DFT results

LC-ωPBE-D3(BJ)/SMD//B3LYP-D4 predicts that the aqueous oxidation of the Si-Si bond of SiH(OSiH3)(SiH3)-SiH3 (a cluster model of silicon's native oxide) by ClO⁻ (3 further explicit waters, etchant at 1 mol/L, a second alternative to the lowest path found, multistep oxidation) (remark: this method missed its lab check; only the oxidant's O transfer was searched, and its Cl transfer may be much faster) has an effective activation Gibbs energy at 25 °C (maximum rise above the lowest preceding minimum, reactants included) of 66.8 kJ mol⁻¹.
r²SCAN predicts that the (C_O + Li_Ga) complex in beta-Ga2O3 (C2/m, No. 12) (charge +2, at a 6-fold site of Ga, 3-fold site of O and a 4-fold site of O, C1 symmetry) (remark: the structure may be metastable in r2SCAN) has an average C–O bond length over 2 bonds to the defect C of 1.291 Å, an average Li–O bond length over 2 bonds to the defect Li of 1.838 Å and a net μ_spin of 0 Bohr magnetons.
r²SCAN + T-matrix predicts that a C_N center in wurtzite InN (zero net charge, N↑ − N↓ = 1) (remark: not checked against measurements; leaves out scattering by the defect's spin or reorientation; rough, as its electronic state depends on the k-points; sensitive to a small gap between the defect's levels) has a ν_res, lowest resonant scattering frequency of phonons, sharp or broad, from phase shifts of 5.4 THz.
r²SCAN+rVV10 gives a substrate-free (0001) slab of 4 cation planes cut from hexagonal La2O3 (space group P-3m1) (indices based on a 3.9 × 3.9 × 6.1 Å unit cell, 2×2 supercell, coverage of 3 HCl per 53 Å² on each side) (remark: not checked against measurements; the film left that phase as it relaxed, and what it became depends on the search; the phase may yet survive in DFT; sensitive to the arrangement of H) a size of the vacuum-level shift from one face to the other of 0.10 eV.
r²SCAN predicts that a single interstitial Rh atom in a-GeSe (q = +3, ensemble mean over amorphous models, lowest-energy site in each) (remark: a learned potential made the glass) has an atoms-in-molecules (AIM) charge on Rh of -0.14 e and a N↑ − N↓ of 0.0 Bohr magnetons.
PBEsol on rescaled r²SCAN geometries gives the substitutional-interstitial Si-O pair (Si on the Mo site) in Mo (Im-3m, No. 229) (supercell with 108 lattice sites) (remark: not checked against measurements; the interaction reaches far, so further shells and periodic images may matter; only an order of magnitude, with no vibrational entropy) a base-10 logarithm of the mass-action constant for pair formation at 100 °C (dilute solution, concentrations per host atom) of 11.4 and a base-10 logarithm of the mass-action constant for pair formation at 400 °C (dilute solution, concentrations per host atom) of 6.5.
r²SCAN+rVV10 gives the short-circuited TaN(111)/Pca2_1-Hf0.5Zr0.5O2(001)/TaN(111) heterostructure with each electrode terminated by its Ta plane (8 cation planes thick, ordered alloy, rock-salt TaN strained to fit the film, abrupt single-domain model, polarization counted from cubic fluorite, with 1/2 O removed and 1/2 F added for each outermost cation at its top interface) (remark: not checked against measurements; an electrode reconstructed; such voltages were far off in lab checks, mostly with the wrong sign) a built-in potential V_bi (n-type Schottky barrier at the top electrode minus that at the bottom, at D = 0) of 0.07 V.
rev-vdW-DF2 gives an ordered monolayer of the carboxylic acid C12H25NO2 (R-COOH → RCOO* + ½ H2, R = 11-aminoundecyl) on clean Ir(111) (2-molecule cell, 4.49 molecules/nm²) (remark: not checked against measurements; a thicker slab probably binds a little more strongly) an energy change per molecule on reaction of the gas with the uncoated surface (negative if energy is released) of -1.71 eV and a grafting energy per unit area from the vapour onto the ungrafted surface (negative = favourable) of -7.7 eV/nm².
HSE06 on r²SCAN geometries predicts that an In atom (bonded to 6 O; 2.72 Å from the defect) at interstitial H (charge +1; as a hydroxyl; nearest metals In at 2.4 Å, In at 2.6 Å, In at 2.7 Å, In at 2.8 Å and In at 3.1 Å) in amorphous InGaZnO_x (In/Ga/Zn molar ratio 10/1/1) (remark: such values missed their lab check, which had only other elements; a learned potential made the glass; the sign means little, as η is near 1) has a ¹¹⁵In NQCC (C_Q) of -266 MHz.
RPBE on rescaled r²SCAN geometries gives P_i diffusion in Ti2N (P42/mnm, No. 136) (in its equilibrium configuration P kicks out a host N atom and occupies its site) (remark: not checked against measurements; the lowest interstitial has a host atom off its site, which may take a high barrier to reach; in the undisturbed crystal it would dissolve less, bind to vacancies more strongly and perhaps move faster; a lower path may have been missed; reaching this path from the most stable site may cost more) a migration barrier for 3D diffusion without ZPE correction of 2.58 eV and an activation energy for three-dimensional migration including r2SCAN zero-point energy of 2.57 eV.
rev-vdW-DF2 gives an ordered monolayer of the alkyne C8H6 (R-C≡CH → RCC* + ½ H2, R = phenyl) on bare (110)-oriented RuAl surface (2-molecule cell, 3.99 molecules/nm²) (remark: r2SCAN+rVV10's magnetism here may be an artefact) an average number of bonds formed with the substrate of 4 per molecule, a mean bonding distance between carbon in the molecule and ruthenium in the surface of 2.06 Å and a mean bonding distance between carbon in the molecule and aluminum in the surface of 2.23 Å.
r²SCAN-D4//ωB97X-D3(BJ) predicts that the gas-phase proton-transfer reaction SiH2Cl2 + H2 → SiH3Cl + HCl has a molar reaction enthalpy Δ_rH at T = 298 K of 87.7 kJ mol⁻¹.